{"formula": "a free-standing (001) film of 6 cation layers cut from monoclinic (P21/c) Hf0.5Zr0.5O2", "case": "Hf and Zr in alternate planes, with 4 H2O taken up on each face per 27 Å² cell", "xc": "one-shot HSE06 on r2SCAN+rVV10 orbitals and geometries", "remark": "not checked against measurements", "E_form from bulk monoclinic P21/c and free molecular H2O at 0 K [meV per cation]": -184.7}